Hf8Si (I4/mmm) by DFT (r2SCAN) => unscreened plasma energy of free electrons 3.03 eV, plasmonic quality −ε1/ε2 at 633 nm 0.29, sunlight absorbed by an opaque piece 38 %, daylight through a 10 nm film 26 %, mean interband ε2 from 800 to 2500 nm 60
Zr$_2$GaSb$_3$ (P$\bar{4}$m2) by DFT (r2SCAN) => unscreened plasma energy of free electrons 3.89 eV, least unscreened plasma energy over polarisations 1.74 eV, lowest plasmon 16.81 eV, sunlight absorbed by an opaque piece 50 %, daylight through a 10 nm film 25 %, width of hyperbolic range 0.00 eV
Ba3Sn2Bi2 (C2/m) by r²SCAN+rVV10 => unscreened plasma energy of free electrons 1.79 eV, least unscreened plasma energy over polarisations 1.20 eV, lowest plasmon 10.54 eV, sunlight absorbed by an opaque piece 55 %, daylight through a 10 nm film 36 %, width of hyperbolic range 0.00 eV
La2Pd3InSi4 (P-4m2) by DFT (r2SCAN) => unscreened plasma energy of free electrons 4.33 eV, least unscreened plasma energy over polarisations 2.37 eV, lowest plasmon 14.47 eV, sunlight absorbed by an opaque piece 46 %, daylight through a 10 nm film 26 %, width of hyperbolic range 0.00 eV